ordered Mg₀.₅Cd₀.₅Te₀.₇₅Se₀.₂₅ (space group C2, #5), (001) biaxial strain, ε = -0.5%
functional: PET-MAD-S 1.6 (machine-learned potential)
mean atomic volume: 32.4 A^3/atom

InGaAs2 (space group P3m1), +0.8% biaxial strain in the (0001) plane
functional: MACE-MPA-0 (machine-learned potential)
softest optical mode frequency at q = 0 (negative if unstable): 39.28 1/cm

ordered Cd₀.₇₅Hg₀.₂₅Se₀.₅Te₀.₅ (space group Pmm2, #25), (001) biaxial strain, ε = -1%
functional: PBE+D3
mean atomic volume: 32.2 A^3/atom

ordered Ga₀.₇₅Al₀.₂₅N (space group P3m1, #156)
functional: WC
remark: doubtful: it includes the strain energy of another functional's geometry
ΔEf: -0.96 eV atom⁻¹

R-Nb₂O₅, +1% uniaxial strain parallel to [100]
functional: HSE06@PBE
computed direct band gap: 4.798 eV
experimental value: unstrained Nb2O5 (orthorhombic, Pbam): band gap 3.5 eV

Hf₃S₅Se, 2D slab, isotropic in-plane strain of +0.75%
functional: RPBE
electron affinity χ: 4.91 eV

MgS (space group P6₃mc, #186), -1% uniaxial strain parallel to [1-100]
functional: MACE-MPA-0 (machine-learned potential)
elastic strain energy: 0.392 meV per atom
uniaxial normal stress (compression negative): -0.537 GPa

Cr3Si-type Nb₃Si
functional: PBE
isotropic aggregate VP: 6.168 km/s
speed of sound (shear waves, polycrystal): 3.267 km/s
Debye temperature from elastic constants: 425.3 K
experimental value: Debye temperature 310 K (A15)